1. aqueous conversion of [MoO2(C3H2O4)(C3H3O4)(H2O)]⁻ (octahedral, singlet, ligand bound by 3 carboxyl O, protonated at carboxyl O) to [MoO2(C3H3O4)2(OH)]⁻ (octahedral, singlet, ligand bound by 3 carboxyl O, protonated at carboxyl O ×2), balanced by liquid water; ligand, in any protonation state: malonate: ωB97M-V/SMD//B3LYP-D4 with 12 explicit outer waters and a learned potential's vibrations (remark: not checked against measurements; unsure by about 10 kJ/mol) standard Gibbs energy change at 25 °C 5.0 kJ/mol
2. the aqueous conversion of [Ti(C4H3O5)(OH)3]²⁻ (distorted octahedral, singlet, ligand bound by 1 alcohol O and 2 carboxyl O) to [Ti(C4H3O5)(OH)3(H2O)]²⁻ (octahedral, singlet, ligand bound by 1 alcohol O and 1 carboxyl O), balanced by liquid water; ligand, in any protonation state: L-malate: PBE0-D3(BJ)/SMD//B3LYP-D4 with no outer waters (remark: not checked against measurements) standard Gibbs energy change at 25 °C 16.7 kJ/mol
3. the aqueous conversion of [Y(C2H3O2)(OH)(H2O)5]⁺ (distorted dodecahedral, singlet, ligand bound by 2 carboxyl O) to [Y(C2H3O2)(OH)(H2O)6]⁺ (square antiprismatic, singlet, ligand bound by 1 carboxyl O), balanced by liquid water; ligand, in any protonation state: acetate: ωB97M-V/SMD//B3LYP-D4 with no outer waters (remark: not checked against measurements) standard Gibbs energy change at 25 °C 13.4 kJ/mol
4. the aqueous conversion of [Ce(C2H4NO2)3(H2O)3] (tricapped trigonal prismatic, doublet, ligand bound by 3 amine N and 3 carboxyl O) to [Ce(C2H4NO2)3(H2O)] (capped trigonal prismatic, doublet, ligand bound by 3 amine N and 3 carboxyl O), balanced by liquid water; ligand, in any protonation state: glycinate: r2SCAN-D4/SMD//B3LYP-D4 with no outer waters (remark: not checked against measurements; Ce's f orbital was held fixed, which can move it by several kJ/mol) standard Gibbs energy change at 25 °C 11.8 kJ/mol
5. aqueous conversion of [Bi(H3SiO4)2(H2O)3]⁺ (roughly square pyramidal, singlet, ligand bound by 2 O, protonated at O ×6) to [Bi(H3SiO4)2(H2O)4]⁺ (octahedral, singlet, ligand bound by 2 O, protonated at O ×6), balanced by liquid water; ligand, in any protonation state: silicate: PBE0-D3(BJ)/SMD//B3LYP-D4 with no outer waters (remark: not checked against measurements) standard Gibbs energy change at 25 °C 12.1 kJ/mol
6. aqueous conversion of [In(C5H8NO2)(H2O)4]²⁺ (octahedral, singlet, ligand bound by 1 amine N and 1 carboxyl O) to [In(C5H9NO2)(OH)(H2O)4]²⁺ (octahedral, singlet, ligand bound by 1 carboxyl O, protonated at amine N), balanced by liquid water; ligand, in any protonation state: L-prolinate: ωB97M-V/SMD//B3LYP-D4 with no outer waters (remark: not checked against measurements) standard Gibbs energy change at 25 °C 2.9 kJ/mol
7. aqueous conversion of [Sr(C6H4O2)(OH)(H2O)6]⁻ (distorted capped square antiprismatic, singlet, ligand bound by 2 phenolic O) to [Sr(C6H4O2)(OH)(H2O)4]⁻ (capped trigonal prismatic, singlet, ligand bound by 2 phenolic O), balanced by liquid water; ligand, in any protonation state: catecholate: r2SCAN-D4/SMD//B3LYP-D4 with no outer waters (remark: not checked against measurements) standard Gibbs energy change at 25 °C 15.4 kJ/mol
8. aqueous conversion of [Cd(C2H8N2)(OH)(H2O)2]⁺ (distorted trigonal bipyramidal, singlet, ligand bound by 2 amine N) to [Cd(C2H8N2)(OH)(H2O)]⁺ (tetrahedral, singlet, ligand bound by 2 amine N), balanced by liquid water; ligand, in any protonation state: ethylenediamine: PBE0-D3(BJ)/SMD//B3LYP-D4 with no outer waters (remark: not checked against measurements) standard Gibbs energy change at 25 °C -6.1 kJ/mol